P6/mmm SrPd5(10-10) on F-43m SiC(110) / r2SCAN+rVV10 (remark: this method failed a lab check: work of separation) / separation work 3.12 J m-2
PtRu on top of amorphous Al<sub>2</sub>O<sub>3</sub> / r²SCAN (remark: a learned potential made the glass; this method failed a lab check: effective work function on HfO₂) / metal gate effective work function 4.895 eV
junction between β-Al<sub>0.75</sub>In<sub>0.25</sub>GaO<sub>3</sub> and β-Al<sub>0.25</sub>Ga<sub>1.75</sub>O<sub>3</sub>, coherently strained to (010)-oriented β-Al<sub>0.25</sub>Ga<sub>1.75</sub>O<sub>3</sub> / a dielectric-dependent hybrid + spin-orbit coupling (remark: this method failed a lab check: barrier for holes) / E<sub>v</sub>(first layer) - E<sub>v</sub>(second layer) -0.024 eV
Os/SiGe(110) / r2SCAN with HSE06 band edges / electron injection barrier 0.54 eV / hole injection barrier 0.50 eV
Rh3Ir on amorphous ZrO2 / r2SCAN with HSE06 band edges (remark: a learned potential made the glass; doubtful) / hole injection barrier 3.109 eV
fluorite-type NiSi<sub>2</sub>(110)/orthorhombic CaZrO<sub>3</sub>(010) stack / r2SCAN+rVV10 with HSE06 band edges (remark: this method failed a lab check: a barrier's change between two metals on one substrate) / electron injection barrier 2.08 eV / hole injection barrier 3.56 eV
amorphous Sc<sub>0.7</sub>Nb<sub>0.3</sub>O<sub>1.8</sub>–Si interface / dielectric-dependent PBE0 (remark: a learned potential made the glass; this method failed its lab check) / theoretical electronic band gap of the insulating layer 5.448 eV
VSe<sub>2</sub>–1L ZrNCl interface / r2SCAN+rVV10 / unrelaxed interfacial cleavage energy 0.240 J m-2 / interfacial spacing 3.393 angstrom / contact work function 5.231 eV / change in E<sub>vac</sub> after adding the 2D layer -0.093 eV